Computed values

PbPd2O3 in Cmmm by DFT (LDA) -> density of electronic states g(E) within roughly 0.2 eV on either side of the Fermi level 0.616 states/eV per atom
tetragonal TlInSSe in P4/mmm, no. 123, +3.6% biaxial strain parallel to (100) by DFT-PBE -> density of electronic states g(E) within roughly 0.2 eV on either side of the Fermi level 0.540 states/eV per atom, mean Fermi velocity ⟨vF⟩ 6.776 10⁵ m/s, strain energy 13.15 meV atom⁻¹, average in-plane stress (tensile positive) 2.307 GPa
tetragonal Cu2PdH2 in I4/mmm, no. 139, using the Li2PdH2 cell parameters by DFT-PBEsol -> density of electronic states g(E) within roughly 0.2 eV on either side of the Fermi level 0.237 states/eV per atom, intraband plasma frequency ωp (isotropic average) 4.673 eV, in-plane Drude plasma frequency 5.123 eV, Drude plasma energy ħω_p along the c axis 3.608 eV, product of resistivity and electron mean free path, averaged over directions 14.37 10⁻¹⁶ Ω m², basal-plane resistivity scaling figure of merit (ρ0λ) 11.27 10⁻¹⁶ Ω m²
tetragonal NaPb in P4/mmm, no. 123 by AM05 -> density of electronic states g(E) within roughly 0.2 eV on either side of the Fermi level 0.477 states/eV per atom
rhombohedral Zr2CSi in R-3m, no. 166 by revPBE -> density of electronic states g(E) within roughly 0.2 eV on either side of the Fermi level 0.369 states/eV per atom, mean Fermi velocity ⟨vF⟩ 5.488 10⁵ m/s
monoclinic FeNiBAs in Pm, no. 6, at 6 GPa by revPBE -> density of electronic states g(E) within roughly 0.2 eV on either side of the Fermi level 0.532 states/eV per atom, spin polarisation in the vicinity of the Fermi level -25.38 %, maximum local spin moment 0.929 μB
tetragonal In2ScAlO6 in P4/mmm, no. 123 by DFT-PBEsol -> density of electronic states g(E) within roughly 0.2 eV on either side of the Fermi level 0.373 states/eV per atom
cubic IrSn2 in Fm-3m, no. 225, at 2 GPa by DFT-PBEsol -> density of electronic states g(E) within roughly 0.2 eV on either side of the Fermi level 0.414 states/eV per atom, mean Fermi velocity ⟨vF⟩ 7.826 10⁵ m/s